crystal	symmetry	case	theory	remark	result
additional niobium atom in the amorphous TaN matrix	-	starting positions at the largest voids, after relaxation, mean over sites	RPBE on r2SCAN geometries	not checked against measurements; a learned potential made the glass; an estimate, as the glass settled further at some sites	formation energy in the Nb-rich limit (bulk Nb reference) 0.49 eV
TiTaN₂	I4₁/amd, no. 141	substitutional Pd impurity at the Ta site, ordered alloy	PBEsol on r2SCAN geometries	not checked against measurements	defect formation energy of dissolved Pd, chemical potentials fixed by bulk Pd and bulk Ta 3.97 eV
additional magnesium atom in the amorphous W₆₄B₂₀N₁₆ matrix	-	starting positions at the largest voids, after relaxation, mean over sites	r2SCAN	not checked against measurements; a learned potential made the glass; the glass settled further at some sites	formation energy in the Mg-rich limit (bulk Mg reference) 0.70 eV
additional cobalt atom in the amorphous As₂Se₃ matrix	-	charge state 0, averaged over the lowest-energy site in each cell	PBEsol on r2SCAN geometries	not checked against measurements; a learned potential made the glass; the guest binds to a flaw of the glass in some cells; this method may prefer other sites	formation energy in the Co-rich limit (bulk Co reference) 0.00 eV; solution energy relative to a free Co atom -5.82 eV